Calculated properties

At the r²SCAN+rVV10 level, PdPS4 (P-1) shows a resistivity times mean free path along worst axis of 126 ×10⁻¹⁶ Ω m².

According to r²SCAN, Sc3Zr4Al (Immm) has a resistivity times mean free path along worst axis of 34.0 ×10⁻¹⁶ Ω m².

According to r²SCAN, La2Au4Zn3In (P-4m2) has a resistivity times mean free path along worst axis of 25.9 ×10⁻¹⁶ Ω m².

At the r²SCAN level, In2MgSc9 (P4/mmm) shows a resistivity times mean free path along worst axis of 33.2 ×10⁻¹⁶ Ω m² and a spin polarisation of current of 18 %.